Calculated properties

ZnTe, antimony dopant on a zinc site (Sb_Zn) by r2SCAN+rVV10 → local moment on the Sb atom (charge 0, in its PAW sphere) 0.29 μB, local moment on the Sb atom (charge -2, in its PAW sphere) 0.27 μB
NaIrO3 (Cmcm), r2SCAN structure, axes a < c < b by r2SCAN + Boltzmann transport with a constant mean free path (remark: this method missed its lab check; so anisotropic that a polycrystal's value can lie far from the mean; numerically unsure, as it hardly conducts in one direction) → ordinary weak-field Hall coefficient at 295 K (negative if electron-like) (field along a) -6.30 ×10⁻¹⁰ m³/C, ordinary weak-field Hall coefficient at 295 K (negative if electron-like) (field along b) -1.67 ×10⁻¹⁰ m³/C, ordinary weak-field Hall coefficient at 295 K (negative if electron-like) (field along c) 0.292 ×10⁻¹⁰ m³/C, ordinary weak-field Hall coefficient at 295 K (negative if electron-like) (averaged over directions) -2.56 ×10⁻¹⁰ m³/C
native copper oxide modeled as Cu2O(100) with 5.6 bridging OH nm⁻², Mo(C6H6)2 adsorbed, 10 Pa gas pressure, 1.43 nm² cell by transition-state theory on rev-vdW-DF2//r2SCAN+rVV10 (remark: not checked against measurements; a structure isn't fully relaxed) → log10 of the equilibrium fractional coverage by the intact molecule, ignoring reactions (250 °C) -6.5
the reactant complex of the gas-phase protolysis TiBr4 + CH3OH → Ti(CH3O)Br3 + HBr, singlet by PW6B95-D3(BJ)//ωB97X-D3(BJ) (remark: not checked against measurements) → enthalpy at 298 K relative to the separated reactants -44.2 kJ/mol